First-principles data

amorphous Si66Zr22Al12 oxynitride with 66% N; r2SCAN+rVV10 (remark: a learned potential made the glass); density: 3.566 g/cm³; Young's modulus: 170 GPa; mean coordination of the cations: 4.40; mean bond length: 1.867 Å; formation energy: -1.81 eV/atom
amorphous Sn53In47 oxide; r2SCAN with HSE06's shift (remark: a learned potential made the glass); refractive index at 633 nm: 2.108
amorphous 91.9GeO2·5.4Al2O3·2.7La2O3; r²SCAN (remark: a learned potential made the glass); static dielectric constant: 7.48
amorphous 50SnO2·30HfO2·20SiO2; r2SCAN+rVV10 (remark: a learned potential made the glass); density: 6.596 g/cm³; Young's modulus: 119 GPa; mean coordination of the cations: 5.65; mean bond length: 2.019 Å; formation energy: -2.53 eV/atom
amorphous Si0.75Zr0.25O0.633N0.911; r2SCAN with HSE06's shift (remark: a learned potential made the glass); calculated Tauc gap: 3.62 eV; refractive index at 633 nm: 2.039
amorphous 62SiO2·17GeO2·12ZrO2·9TiO2; r2SCAN+rVV10 (remark: a learned potential made the glass); density: 2.790 g/cm³; Young's modulus: 51.4 GPa; mean coordination of the cations: 4.16; mean bond length: 1.714 Å; formation energy: -2.85 eV/atom
amorphous In49Ga19Sn18Zn14 oxide; r2SCAN+rVV10 (remark: a learned potential made the glass); density: 6.409 g/cm³; Young's modulus: 117 GPa; mean coordination of the cations: 5.30; mean bond length: 2.078 Å; formation energy: -1.79 eV/atom
amorphous 27.8La2O3·49.6SiO2·22.6Al2O3; r2SCAN+rVV10 (remark: a learned potential made the glass); density: 4.278 g/cm³; Young's modulus: 84.3 GPa; mean coordination of the cations: 5.25; mean bond length: 2.116 Å; formation energy: -3.38 eV/atom
amorphous Ge13As31Se56; r²SCAN (remark: a learned potential made the glass); static dielectric constant: 10.2
amorphous Sb19Ge12Se69; HSE06 (remark: a learned potential made the glass); calculated gap without tail states: 2.19 eV
amorphous Si0.67Al0.33O0.976N0.573; r²SCAN (remark: a learned potential made the glass); static dielectric constant: 7.32
amorphous Ge12Se88; r2SCAN+rVV10 (remark: a learned potential made the glass); density: 4.194 g/cm³; Young's modulus: 11.6 GPa; mean coordination: 2.24; mean bond length: 2.367 Å; formation energy: -0.0171 eV/atom
amorphous 50.8SrO·45.6TiO2·3.6Ta2O5; r2SCAN+rVV10 (remark: a learned potential made the glass); density: 4.526 g/cm³; Young's modulus: 73.5 GPa; mean coordination of the cations: 6.15; mean bond length: 2.302 Å; formation energy: -3.35 eV/atom
amorphous Si oxynitride with 83% N; r²SCAN (remark: a learned potential made the glass); static dielectric constant: 7.66
amorphous La58Zr42 oxide; r2SCAN+rVV10 (remark: a learned potential made the glass); density: 5.915 g/cm³; Young's modulus: 97.9 GPa; mean coordination of the cations: 6.50; mean bond length: 2.332 Å; formation energy: -3.72 eV/atom
amorphous Ge24Sb20Te56; r2SCAN with HSE06's shift (remark: a learned potential made the glass); refractive index at 1550 nm: 4.995
amorphous Ge29Se71; r2SCAN with HSE06's shift (remark: a learned potential made the glass); refractive index at 1550 nm: 2.397
amorphous Ge25In20Se55; r2SCAN with HSE06's shift (remark: a learned potential made the glass; this method failed a lab check: Tauc gap, between like materials); calculated Tauc gap: 1.03 eV
amorphous (In2O3)0.613(ZnO)0.387; r2SCAN+rVV10 (remark: a learned potential made the glass); density: 6.646 g/cm³; Young's modulus: 109 GPa; mean coordination of the cations: 5.25; mean bond length: 2.128 Å; formation energy: -1.73 eV/atom
amorphous 38.9Al2O3·54.2HfO2·6.9TiO2; r2SCAN with HSE06's shift (remark: a learned potential made the glass); calculated Tauc gap: 4.64 eV; refractive index at 633 nm: 1.906
amorphous 36.1B2O3·63.9SiO2; r²SCAN (remark: a learned potential made the glass); static dielectric constant: 3.52
amorphous Ga23Ge28Se49; r²SCAN (remark: a learned potential made the glass); static dielectric constant: 17.2
amorphous Sb52Ge8Te40; r2SCAN with HSE06's shift (remark: a learned potential made the glass); refractive index at 1550 nm: 5.629
amorphous As50Te32Se18; r2SCAN with HSE06's shift (remark: a learned potential made the glass); refractive index at 1550 nm: 3.932
amorphous La88Hf12 oxynitride with 18% N; r2SCAN+rVV10 (remark: a learned potential made the glass); density: 6.516 g/cm³; Young's modulus: 81.7 GPa; mean coordination of the cations: 5.99; mean bond length: 2.421 Å; formation energy: -3.24 eV/atom
amorphous 42.9Al2O3·49.6MgO·7.5Lu2O3; r2SCAN+rVV10 (remark: a learned potential made the glass); density: 3.900 g/cm³; Young's modulus: 137 GPa; mean coordination of the cations: 4.74; mean bond length: 1.938 Å; formation energy: -3.20 eV/atom
amorphous (SnO2)0.621(In2O3)0.221(Ga2O3)0.159; r2SCAN with HSE06's shift (remark: a learned potential made the glass); refractive index at 633 nm: 2.061
amorphous Sn78Zn15Ga7 oxide; r2SCAN+rVV10 (remark: a learned potential made the glass); density: 6.375 g/cm³; Young's modulus: 123 GPa; mean coordination of the cations: 5.56; mean bond length: 2.047 Å; formation energy: -1.74 eV/atom
Fe80P20 glass; r²SCAN (remark: a learned potential made the glass); density: 7.114 g/cm³; mean coordination: 12.2; mean bond length: 2.570 Å; formation energy: -0.102 eV/atom
amorphous 55TiO2·45ZrO2; r2SCAN with HSE06's shift (remark: a learned potential made the glass); calculated Tauc gap: 4.24 eV; refractive index at 633 nm: 2.309
amorphous 58.3In2O3·26.9Al2O3·14.8ZnO; r2SCAN+rVV10 (remark: a learned potential made the glass); density: 5.796 g/cm³; Young's modulus: 107 GPa; mean coordination of the cations: 5.08; mean bond length: 2.050 Å; formation energy: -2.17 eV/atom
amorphous 36.1Al2O3·39.5HfO2·24.5SiO2; r²SCAN (remark: a learned potential made the glass); static dielectric constant: 10.8